Calculated properties

At the r2SCAN+rVV10 level, LaCo2P2 in P4/nmm (remark: doubtful: it includes the strain energy of another functional's geometry) shows an enthalpy of formation of -0.97 eV per atom.
According to MACE-MPA-0 (machine-learned potential), the (10-10) surface of rhombohedral IrNi in R-3m, No. 166 (5.3 Å thick) has an E_surf of 2.33 J/m².
At the GGA-PBEsol level, trigonal Co2NiSi4Ti2 in P-3m1, No. 164 shows an enthalpy of formation of -0.62 eV per atom.
At the PET-OMat-S (machine-learned potential) level, Pb3SnSSe3 in Cm shows a VRH shear modulus G of 18.45 GPa, an E_Hill of 47.10 GPa, a Poisson's ratio ν_H in the Hill approximation of 0.277, a longitudinal acoustic velocity (polycrystalline average) of 2.869 km/s, a polycrystalline transverse sound velocity of 1.595 km/s and a Θ_D (elastic) of 172.3 K.
At the DFT-LDA level, B at the Si position in cubic O2Si in Im-3m, No. 229 (substituted fraction x = 1/8) shows a net spin magnetisation per cell of 1 Bohr magnetons and a largest atomic spin magnetic moment of 0.183 Bohr magnetons.
According to HSE06+D3(BJ), the neutral Ag vacancy (site 2 of 2) in hexagonal AgI in P63mc, No. 186 (I-rich environment, 32 atoms per supercell) (remark: doubtful: it includes the strain energy of another functional's geometry) has an E_form of 0.34 eV.
At the r2SCAN+rVV10 level, the (11-20) surface of Be2Hf in P6/mmm (3.8 Å film) shows a work function of 4.29 eV.
According to HSE, KTcO3 in P21/m has a computed minimum direct energy gap of 2.509 eV and a directionally averaged hole effective mass (harmonic mean) of 4.786 m_e.
According to HISS, orthorhombic Co5Fe2Si in Pbam, No. 55 has a D(E) averaged from about 0.4 eV below to about 0.4 eV above E_F of 0.291 states/eV per atom, a spin polarisation in the vicinity of the Fermi level of -23.05 % and a largest atomic spin magnetic moment of 3.265 Bohr magnetons.
At the HSE level, the (010) surface of orthorhombic CdPb2Se2Te in Immm, No. 71 (9.1 Å thick) (remark: doubtful: this k-mesh is coarse for a metal) shows an EA of 3.73 eV.
At the r²SCAN level, a neutral Cu-on-Mg antisite defect in trigonal AgCuIrMg3Y3 in P3, No. 143 (27-atom host supercell) shows an average outward movement of the atoms coordinating the defect site of -0.061 Å and a maximum host-atom displacement of 0.135 Å.
At the r²SCAN level, a neutral Mg-on-Ni antisite defect in trigonal Ga2LaMgNi2 in P-3m1, No. 164 (24-atom cell, chemical potentials of the pure elements) shows an E_form of 0.98 eV.
According to GGA-PBEsol, the (100) surface of tetragonal Mn4P2U in P42/mnm, No. 136 (7.0 Å thick) (remark: doubtful) has a nearest-neighbor distance averaged over all atoms of 2.344 Å, a film thickness measured between the outermost atomic centers of 6.389 Å and a minimum interatomic distance of 2.249 Å.
According to PBEsol+DMFT, monoclinic MgO10P2V2 in C2/m, No. 12 has a largest long-lived d-shell local moment in the paramagnetic state of 1.033 Bohr magnetons and a largest instantaneous d-shell magnetic moment of 1.589 Bohr magnetons.
At the N12-SX level, the (010) surface of orthorhombic CdF4Ni in Cmmm, No. 65 (10.4 Å thick) shows an EA of 4.40 eV.
According to r2SCAN-L, rhombohedral AgAu18Cu17 in R3m, No. 160 has a D(E) averaged from about 0.4 eV below to about 0.4 eV above E_F of 0.309 states/eV per atom.
According to r²SCAN, the (11-20) surface of ScSb in P63/mmc (4.1 Å film) has a valence band maximum below the vacuum level of 5.82 eV.
According to DFT-LDA, the (11-20) surface of NiBiTe in P3m1 (12.0 Å film) (remark: doubtful: it includes the strain energy of another functional's geometry) has an E_surf of 0.84 J/m².
At the HSE level, tetragonal Ga2Ir3Zn in P4/mmm, No. 123 shows a D(E) averaged from about 0.4 eV below to about 0.4 eV above E_F of 0.155 states/eV per atom.
At the HSE level, a neutral O interstitial in tetragonal AgAu2 in I4/mmm, No. 139 (27-atom host supercell) (remark: doubtful) shows a D(E) averaged from about 0.4 eV below to about 0.4 eV above E_F of 0.188 states/eV per atom.
At the r²SCAN level, Sb substituting for Te in PtTe2 in P-3m1 (1 in 18) shows a lattice parameter a of 4.053 Å, a c-axis length of 5.451 Å, a ⟨d⟩ from the doped site to its 3 NNs of 2.699 Å and a relative change in volume per atom of -1.228 %.
According to HSE, the (001) surface of Au3Ag2In in P2/m (19.2 Å film) has a D(E) averaged from about 0.2 eV below to about 0.2 eV above E_F of 0.248 states/eV per atom.
According to r²SCAN, monoclinic ordered Cs1.5K0.5AgSb0.5As0.5 in Pm, No. 6 has a volume per atom of 38.0 Å3/atom.
At the r2SCAN0 level, Sr at the Rb position in tetragonal ordered Rb0.5K0.5CaSb in P4mm, No. 99 (substituted fraction x = 1/4) shows a computed maximum bandgap in the neighbourhood of the Fermi energy of 1.356 eV, a computed ε(lowest unoccupied) − ε(highest occupied) of 0.953 eV, a net spin magnetisation per cell of 0.996 Bohr magnetons and a largest atomic spin magnetic moment of 0.033 Bohr magnetons.
At the r2SCAN+rVV10 level, rhombohedral Se6TaZr2 in R-3, No. 148 shows a D(E) averaged from about 0.4 eV below to about 0.4 eV above E_F of 0.386 states/eV per atom.
At the HSEsol level, a neutral La-on-Ba antisite in BaLa2Se3 in P-3m1 (24-atom cell) shows a D(E) averaged from about 0.4 eV below to about 0.4 eV above E_F of 0.417 states/eV per atom.
At the r²SCAN level, the neutral Ba vacancy (site 2 of 2) in hexagonal BaSb in P-62m, No. 189 (Ba-rich environment, 36 atoms per supercell) shows an E_form of 4.36 eV.
According to r2SCAN+D3(BJ)-ATM, the (110) surface of Ga2NP in Pmc21 (9.1 Å film) has an E_surf of 0.91 J/m².
At the HSE level, the (010) surface of monoclinic Pb6Se5 in C2/m, No. 12 (12.6 Å thick) shows a computed minimum direct energy gap of 0.679 eV.
At the SevenNet-l3i5 (machine-learned potential) level, the (11-20) surface of trigonal As2MgO6 in P-31m, No. 162 (4.8 Å thick) shows an E_surf of 0.98 J/m².
According to r²SCAN, Fe at the In position in monoclinic InNbO4 in P2/c, No. 13 (substituted fraction x = 1/4) has an energy of substitution of 0.93 eV.
According to GGA-PBEsol, Pt at the Zn position in chalcopyrite P2SiZn (25% Pt doping) (remark: doubtful) has a net spin magnetisation per cell of 0.164 Bohr magnetons and a largest atomic spin magnetic moment of 0.036 Bohr magnetons.